DFT results

[r²SCAN] 2H-YCuO2 (P63/mmc), (10-10) surface, ending in CuO2 over 2 Y: ESS − EV (filled surface states) = 0.29 eV, energy of the lowest unoccupied surface state below the CBM = 0.20 eV, azimuthally averaged tensile surface stress = 0.3 N/m